In$_3$AlP$_2$As$_2$ in Pmm2, -1.5% (001) biaxial strain by DFT-PBE => length of lattice vector a 4.135 Å, cell length b 4.150 Å, c 12.11 Å, density 4.661 g cm⁻³, average distance from each atom to its closest neighbor 2.533 Å, minimum distance from In to its nearest neighbors 2.568 Å
Ga-Al compound GaAl$_2$ in P$\bar{3}$m1, +1.2% (0001) biaxial strain by DFT-PBEsol => length of lattice vector a 2.898 Å, density 4.080 g cm⁻³, average distance from each atom to its closest neighbor 2.838 Å
MoReSn$_2$S$_8$ (molybdenum rhenium tin sulfide) in P3m1, uniaxial strain ε = +1.2% along [11$\bar{2}$0] by PBE+D3(BJ) => length of lattice vector a 3.388 Å, c 23.54 Å, density 5.458 g cm⁻³, average distance from each atom to its closest neighbor 2.491 Å, minimum distance from Re to its nearest neighbors 2.413 Å, d$_{max}$ from Re to its first coordination shell 2.424 Å
Mo$_3$VTe$_8$ (molybdenum vanadium telluride) in P$\bar{6}$m2, +1.5% (0001) biaxial strain by rev-vdW-DF2 => length of lattice vector a 3.599 Å, c 27.51 Å, density 7.317 g cm⁻³, average distance from each atom to its closest neighbor 2.733 Å, minimum distance from Mo to its nearest neighbors 2.742 Å, d$_{max}$ from Mo to its first coordination shell 2.744 Å
Fe-Rh-In compound Fe$_3$Rh$_4$In in Pmmm by DFT-PBEsol => length of lattice vector a 3.037 Å, cell length b 4.275 Å, c 8.532 Å, density 10.40 g cm⁻³, average distance from each atom to its closest neighbor 2.564 Å
Pt$_4$Co$_2$Ge$_3$ (platinum cobalt germanide) in Amm2, +0.5% (001) biaxial strain by DFT-PBE => length of lattice vector a 3.694 Å, cell length b 10.96 Å, c 6.506 Å, density 14.06 g cm⁻³, average distance from each atom to its closest neighbor 2.442 Å, minimum distance from Ge to its nearest neighbors 2.381 Å
Ge$_5$Si in Imm2, uniaxial strain ε = -2% along [100] by DFT-PBEsol => length of lattice vector a 3.913 Å, cell length b 11.98 Å, c 5.678 Å, density 4.883 g cm⁻³, average distance from each atom to its closest neighbor 2.415 Å, minimum distance from Si to its nearest neighbors 2.401 Å
AgCuAl3 in P2/m by DFT-PBEsol => length of lattice vector a 5.283 Å, cell length b 4.105 Å, c 7.504 Å, density 5.189 g cm⁻³, average distance from each atom to its closest neighbor 2.539 Å, lattice parameter β (conventional cell) 97.04 °